First-principles data

adsorbed SiHC(CH3)(NCH3)2 on Ni–Si-terminated NiSi(010) (lattice constants ordered b < a < c) by rev-vdW-DF2 → adsorbate Si–H bond length 1.51 Å